First-principles data

formula	space group	functional	average Ag Bader charge [e]	average Zn Bader charge [e]	average Ga Bader charge [e]
monoclinic Ag2ZnGa8	C2/m	r2SCAN	-0.27	0.14	0.05